Computed values

optB88-vdW//r2SCAN+rVV10 run on bare Ru(0001) surface, reaction MoCl5 → MoCl4* + Cl* at a full inhibitor layer of bis(dimethylamino)dimethylsilane (bound by SiMe2(NMe2)2 → SiC6H17N2* + ½ H2; 1.9 per nm²), A = 1.57 nm² per cell (remark: not checked against measurements; an unconfirmed saddle; the inhibitors move aside, over an unknown barrier) finished: TS energy relative to separated reactants = -3.87 eV, ΔETS = ETS(with inhibitor) − ETS(without inhibitor), best site on each surface = 1.09 eV
rev-vdW-DF2//r2SCAN+rVV10 run on bare Mo(110) surface, reaction [C4H7O]* + Mo(cht)(CO)3 → [C4H7O]Mo(cht)(CO)2* + CO (Mo(cht)(CO)3 = tricarbonyl(cycloheptatriene)molybdenum) at a full inhibitor layer of butanal (bound by butanal → C4H7O* + ½ H2; 5.9 per nm²), A = 1.54 nm² per cell (remark: not checked against measurements; from a constrained structure, not a true saddle) finished: TS energy relative to separated reactants = 3.66 eV, barrier height measured from the adsorbed state = 4.12 eV
ωB97M-V//r2SCAN+rVV10 run on a-HfO₂ with an OH site density of 6.7 sites/nm², reaction O-H* + AlMe2(OiPr) → O-AlMe(OiPr)* + CH4 (AlMe2(OiPr) = isopropoxodimethylaluminium), A = 1.19 nm² per cell (remark: r2SCAN+rVV10 missed its lab check on barriers; one patch of a glass that a learned potential made) finished: TS energy relative to separated reactants = -1.67 eV
r2SCAN+rVV10 run on bare Cu(111), reaction AlMe3 → C3H8Al* + H* (by C-H scission; AlMe3 = trimethylaluminium) at a full inhibitor layer of butanethiol (bound by BuSH → C4H9S* + ½ H2; 6.1 per nm²), 1.48 nm² cell (remark: not checked against measurements; a structure isn't fully relaxed; from a constrained structure, not a true saddle; includes a rearrangement of the surface; the inhibitors move aside, over an unknown barrier) finished: TS energy relative to separated reactants = 2.98 eV, barrier height measured from the adsorbed state = 3.28 eV, ΔETS = ETS(with inhibitor) − ETS(without inhibitor), best site on each surface = 3.07 eV